{"formula": "amorphous In-Ga-O with In:Ga = 1:1", "case": "O atom (bonded to 3 Ga; 3.14 Å from the defect) at an O vacancy holding two H (charge 0; as two H on metals; the missing O was bonded to 3 Ga; nearest metals Ga at 1.6 Å, Ga at 2.1 Å, Ga at 2.4 Å, In at 3.3 Å and Ga at 3.4 Å)", "xc": "HSE06 on r²SCAN geometries", "remark": "such values missed their lab check; a learned potential made the glass; includes a lasting rearrangement of the glass", "¹⁷O quadrupole coupling C_Q (eQV_zz/h) [MHz]": 5.35}
{"formula": "HfZrO4", "sg": "Pc", "case": "Ti on Hf's site, net spin 1 μB at charge -1 and 2 μB at charge -2", "xc": "HSE06", "remark": "the host also self-traps holes; such values missed their lab check", "photoluminescence linewidth at 0 K for recombination of a valence-band hole with the defect in charge state -2 [eV]": 0.57}